{"formula": "AsCuSr", "sg": "P-6m2, no. 187", "case": "(11-20) slab, 4.2 Å thick layer", "xc": "DFT (r2SCAN)", "electron affinity [eV]": 2.53}
{"formula": "H3I6ScY2", "sg": "Cm, no. 8", "xc": "r2SCAN+D3(BJ)", "average volume per atom [A^3/atom]": 25.7}
{"formula": "CuGe4La2Pt", "sg": "C2, no. 5", "case": "Zr replacing La (next to 4 Cu, 10 Ge and 1 Pt), 1/8 substitution", "xc": "AM05", "remark": "doubtful: it includes the strain energy of another functional's geometry", "ΔE_sub [eV]": 2.11}
{"formula": "O3SiZn", "sg": "R3c, no. 161", "xc": "DFT (r2SCAN)", "calculated band gap [eV]": 4.53}
{"formula": "ordered Sn0.375Si0.125Ge0.5", "sg": "Amm2, no. 38", "case": "neutral Ge vacancy (site 3 of 3), cell size N_atoms = 32", "xc": "vdW-DF-cx", "DOS near EF (about ±0.4 eV) [states/eV per atom]": 0.238}
{"formula": "MgO3V", "sg": "Cmcm, no. 63", "case": "Au replacing vanadium, Au doping level: 16.7%", "xc": "PBEsol+DMFT", "maximum dynamically screened moment of a d shell in the paramagnetic state [Bohr magnetons]": 1.015, "maximum instantaneous local moment of a d shell [Bohr magnetons]": 1.625}
{"formula": "BaO6Ta2", "sg": "C2/m, no. 12", "case": "Mo replacing Ta, 1/12 substitution", "xc": "DFT (PBEsol)", "net magnetic moment of the simulation cell (spin only) [Bohr magnetons]": 1}
{"formula": "Sc4RhPd3", "sg": "P4/mmm", "case": "In substituting for Pd (next to 6 Pd and 8 Sc), 1 in 12", "xc": "DFT (PBEsol)", "DOS near EF (about ±0.4 eV) [states/eV per atom]": 0.695}
{"formula": "Cs2MgI4", "sg": "I4/mmm", "xc": "hybrid DFT (HSE06)", "lattice parameter along the a axis [Å]": 5.892, "lattice parameter c [Å]": 18.95, "mass density [g cm⁻³]": 4.027, "avg. NN distance rNN [Å]": 3.204, "average distance from Cs to its 9 nearest neighbors [Å]": 4.054}
{"formula": "Cs5HF4", "sg": "I4/m", "case": "(110) surface, 20.1 Å film", "xc": "optPBE-vdW", "remark": "doubtful: it includes the strain energy of another functional's geometry", "surface energy σ [J m-2]": 0.32}
{"formula": "Ca2GaPt7Si3", "sg": "I-4m2, no. 119", "case": "La replacing Ca, 1/4 substitution", "xc": "DFT (r2SCAN)", "lattice parameter along the a axis [Å]": 4.044, "lattice parameter c [Å]": 27.64, "mean distance between the dopant and its 14 nearest neighbours [Å]": 3.162, "ΔV_atom/V_atom [%]": 1.353}
{"formula": "Au3CuIn2Sn6", "sg": "P-3m1, no. 164", "case": "(10-10) slab, 11.4 Å thick layer", "xc": "HISS", "remark": "doubtful: it includes the strain energy of another functional's geometry", "surface energy σ [J m-2]": 0.56}
{"formula": "CuSb2U", "sg": "P4/nmm, no. 129", "xc": "CHGNet 0.3.0 (machine-learned potential)", "average volume per atom [A^3/atom]": 22.4}
{"formula": "Al4CuRu", "sg": "I4/mmm, no. 139", "xc": "OFR2", "DOS near EF (about ±0.4 eV) [states/eV per atom]": 0.466}
{"formula": "NbPd8", "sg": "I4/mmm, no. 139", "case": "(1 0 0) slab, 16.5 Å thick layer", "xc": "DFT (r2SCAN)", "DOS near EF (about ±0.2 eV) [states/eV per atom]": 0.834}
{"formula": "Pd2AuZn6", "sg": "P-62m", "case": "neutral Pd-on-Zn antisite (12-fold site), 27-atom cell", "xc": "DFT (PBEsol)", "DOS near EF (about ±0.4 eV) [states/eV per atom]": 0.319}